According to HSE06, BiSr$_2$BaO$_6$ (space group P2$_1$/c) has a maximum absolute site-projected moment within O spheres of 0.30 μB.
At the HSE06 level, MnRbBrCl$_2$ (space group R-3m) shows a maximum absolute site-projected moment within Mn spheres of 4.47 μB.
At the HSE06 level, W$_2$VCrO$_8$ (space group Cmmm) shows a maximum absolute site-projected moment within Cr spheres of 2.50 μB, a maximum absolute site-projected moment within V spheres of 1.56 μB and a maximum absolute site-projected moment within W spheres of 0.47 μB.
At the HSE06 level, CrSn2O5 (space group P-1) shows a maximum absolute site-projected moment within Cr spheres of 3.15 μB.
At the HSE06 level, Co$_3$Ca$_2$O$_8$ (space group P-1) shows a maximum absolute site-projected moment within Co spheres of 0.93 μB and a maximum absolute site-projected moment within O spheres of 0.14 μB.
According to HSE06, TiFeO$_4$ (space group I-4m2) has a maximum absolute site-projected moment within Fe spheres of 3.76 μB.
At the HSE06 level, TaRb$_2$Cl$_6$ (space group I4/mmm) shows a maximum absolute site-projected moment within Ta spheres of 0.54 μB.
At the HSE06 level, K2TlWBr8 (space group P-1) shows a maximum absolute site-projected moment within W spheres of 1.20 μB, a maximum absolute site-projected moment within Tl spheres of 0.18 μB and a maximum absolute site-projected moment within Br spheres of 0.15 μB.